* SiCO4 in I-4: HSE06 calculated band-gap energy 8.99 eV
* K2AgAu2 in Cmce: r2SCAN+rVV10 volume per atom 26.9 A^3/atom
* ZnSiO3 in Pbca: r2SCAN shear modulus of elasticity 52 GPa, Young's modulus 123 GPa
* Sc3TcC4 in Immm: r2SCAN K0 191 GPa